First-principles data

With PBEsol, we obtain for As3Cd2NSi2 [C2] an alloy formation enthalpy from the I-42d parent compounds CdSiAs2 and CdSiN2 of 94.78 meV atom⁻¹.